First-principles data

Compound  Functional  Remark  Harmonic free energy of adsorption at 10 Pa (200 °C) [eV]  Harmonic free energy of adsorption at 10 Pa (300 °C) [eV]  Harmonic free energy of adsorption at 10 Pa (400 °C) [eV]
HCl adsorbed on Al/Cu-terminated η2-CuAl(001) (axes b < c < a)  optB88-vdW//rev-vdW-DF2  the same calculation in rev-vdW-DF2 missed its lab check on binding energies  0.63  0.83  1.03